First-principles data

Within DFT-r2SCAN, Ti$_{3}$NbN$_{4}$ (space group Pm$\bar{3}$m, #221) is found to have a plasma frequency ω$_{p}$ of 8.30 eV, an rms band velocity at the Fermi level of 7.75 ×10⁵ m/s and an interconnect figure of merit ρλ of 5.65 ×10⁻¹⁶ Ω m².

YPtCuIn (space group F$\bar{4}$3m, #216) was studied in DFT-r2SCAN, where its plasma frequency ω$_{p}$ equals 5.58 eV, its rms band velocity at the Fermi level equals 6.81 ×10⁵ m/s and its interconnect figure of merit ρλ equals 11.1 ×10⁻¹⁶ Ω m².

Within DFT-r2SCAN, Pt$_{2}$Ge (space group I4/mmm, #139) is found to have a plasma frequency ω$_{p}$ of 7.17 eV, an rms band velocity at the Fermi level of 11.3 ×10⁵ m/s, an interconnect figure of merit ρλ of 11.2 ×10⁻¹⁶ Ω m², a plasma frequency along the direction where it is lowest of 5.96 eV, a Drude plasma energy (maximum over directions) of 9.13 eV and a product of bulk resistivity and mean free path (ρ$_{0λ}$) along the optimal axis of 6.86 ×10⁻¹⁶ Ω m².

Ti$_{6}$Ir$_{2}$In (space group C2/m, #12) was studied in DFT-r2SCAN, where its plasma frequency ω$_{p}$ equals 2.51 eV, its rms band velocity at the Fermi level equals 2.41 ×10⁵ m/s, its interconnect figure of merit ρλ equals 19.6 ×10⁻¹⁶ Ω m², its plasma frequency along the direction where it is lowest equals 1.86 eV, its Drude plasma energy (maximum over directions) equals 3.41 eV and its product of bulk resistivity and mean free path (ρ$_{0λ}$) along the optimal axis equals 10.9 ×10⁻¹⁶ Ω m².

Within DFT-r2SCAN, Ra$_{2}$BiIrO$_{6}$ (space group Fm$\bar{3}$m, #225) is found to have a plasma frequency ω$_{p}$ of 0.95 eV, an rms band velocity at the Fermi level of 1.41 ×10⁵ m/s, an interconnect figure of merit ρλ of 85.6 ×10⁻¹⁶ Ω m² and a degree of spin polarization of the current of -100 %.

TiV$_{2}$Ir (space group P4$_{2}$/mmc, #131) was studied in DFT-r2SCAN, where its plasma frequency ω$_{p}$ equals 3.63 eV, its rms band velocity at the Fermi level equals 3.45 ×10⁵ m/s, its interconnect figure of merit ρλ equals 13.9 ×10⁻¹⁶ Ω m², its plasma frequency along the direction where it is lowest equals 3.42 eV, its Drude plasma energy (maximum over directions) equals 4.03 eV and its product of bulk resistivity and mean free path (ρ$_{0λ}$) along the optimal axis equals 11.7 ×10⁻¹⁶ Ω m².

ScCoPdZn (space group F$\bar{4}$3m, #216) was studied in DFT-r2SCAN, where its plasma frequency ω$_{p}$ equals 3.02 eV, its rms band velocity at the Fermi level equals 3.89 ×10⁵ m/s and its interconnect figure of merit ρλ equals 22.4 ×10⁻¹⁶ Ω m².

Within r²SCAN+rVV10, La2SiTe (space group P63/mmc) is found to have a plasma frequency ω$_{p}$ of 0.72 eV, an rms band velocity at the Fermi level of 3.26 ×10⁵ m/s, an interconnect figure of merit ρλ of 345 ×10⁻¹⁶ Ω m², a plasma frequency along the direction where it is lowest of 0.46 eV, a Drude plasma energy (maximum over directions) of 0.81 eV and a product of bulk resistivity and mean free path (ρ$_{0λ}$) along the optimal axis of 291 ×10⁻¹⁶ Ω m².

Within r²SCAN+rVV10, SrCu (space group P63/mmc) is found to have a plasma frequency ω$_{p}$ of 3.93 eV, an rms band velocity at the Fermi level of 6.03 ×10⁵ m/s, an interconnect figure of merit ρλ of 20.5 ×10⁻¹⁶ Ω m², a plasma frequency along the direction where it is lowest of 3.83 eV, a Drude plasma energy (maximum over directions) of 4.11 eV and a product of bulk resistivity and mean free path (ρ$_{0λ}$) along the optimal axis of 19.5 ×10⁻¹⁶ Ω m².

Within DFT-r2SCAN, Sc$_{2}$Mg$_{3}$ (space group R$\bar{3}$m, #166) is found to have a plasma frequency ω$_{p}$ of 3.39 eV, an rms band velocity at the Fermi level of 4.04 ×10⁵ m/s, an interconnect figure of merit ρλ of 18.7 ×10⁻¹⁶ Ω m², a plasma frequency along the direction where it is lowest of 3.32 eV, a Drude plasma energy (maximum over directions) of 3.52 eV and a product of bulk resistivity and mean free path (ρ$_{0λ}$) along the optimal axis of 18.3 ×10⁻¹⁶ Ω m².

La$_{8}$AsSe$_{3}$S$_{4}$ (space group R$\bar{3}$m, #166) was studied in r²SCAN+rVV10, where its plasma frequency ω$_{p}$ equals 3.37 eV, its rms band velocity at the Fermi level equals 5.00 ×10⁵ m/s, its interconnect figure of merit ρλ equals 23.0 ×10⁻¹⁶ Ω m², its plasma frequency along the direction where it is lowest equals 2.95 eV, its Drude plasma energy (maximum over directions) equals 3.56 eV and its product of bulk resistivity and mean free path (ρ$_{0λ}$) along the optimal axis equals 20.9 ×10⁻¹⁶ Ω m².

Within DFT-r2SCAN, NiMnTe (space group F-43m) is found to have a plasma frequency ω$_{p}$ of 0.35 eV, an rms band velocity at the Fermi level of 2.14 ×10⁵ m/s, an interconnect figure of merit ρλ of 988 ×10⁻¹⁶ Ω m² and a degree of spin polarization of the current of 97 %.